With HSE06 ΔSCF on r²SCAN+rVV10 geometries, we obtain for a C atom (in C10H25HfN2O; bonded to 3 H and N; C-N 1.45 Å) of the adsorbed product of the step O-Hf(NEtMe)3* + tBuOH → O-Hf(NEtMe)2(OtBu)* + HNEtMe (earlier: Hf(NEtMe)4 binds at O-H and loses NEtMe as HNEtMe) on α-cristobalite SiO2(101) surface with 4.9 single silanol groups per nm² (0.61 nm⁻² coverage) (remark: not checked against measurements; the product may have lower forms) a core-level C 1s binding-energy shift relative to C bonded to 3 H and N in gaseous Hf(NEtMe)4, a mean over 4 such atoms of 0.13 eV.
Calculations on a C atom (in a molecule with no bond to the surface; bonded to 3 H and N; one of 4 alike) of intact adsorbed SiMe2(NMe2)2 on Ru(0001) with one fcc-bound H atom per top-layer Ru atom (0.99 nm⁻² coverage) with r²SCAN ΔSCF on r²SCAN+rVV10 geometries (remark: not checked against measurements; at best metastable, as a reacted form is lower) yield a C 1s CLS (reference: C bonded to 3 H and N in gaseous BDMADMS, adsorbate-free surface WF added) of -0.78 eV, an initial-state part of the C 1s shift (relative to C bonded to 3 H and N in gaseous SiMe2(NMe2)2, after adding the adsorbate-free surface's work function) of 0.88 eV and a final-state (screening) part of the C 1s shift (relative to C bonded to 3 H and N in gaseous SiMe2(NMe2)2, after adding the adsorbate-free surface's work function) of -1.66 eV.